cubic (zinc blende) Al0.75Sc0.25N with 8.33% cation substitution by Zn and 8.33% anion substitution by O, stress-free, one quasi-random Al32Sc12Zn4N44O4 cell by r2SCAN+rVV10 -> effective CN of Al 4.0, average length of bonds to Al 1.903 Å, effective CN of Sc 4.0, average length of bonds to Sc 2.054 Å, effective CN of Zn 3.7, average length of bonds to Zn 2.012 Å
polar orthorhombic (Pca21) ZrO2 with Al on 3.12% of the cation sites, Gd on 3.12% of the cation sites and compensating vacancies on 1.56% of the O sites, stress-free, one quasi-random Zr30AlGdO63 cell by r2SCAN+rVV10 -> effective CN of Al 4.9, average length of bonds to Al 1.882 Å, effective CN of Zr 6.6, average length of bonds to Zr 2.140 Å, effective CN of Gd 6.9, average length of bonds to Gd 2.293 Å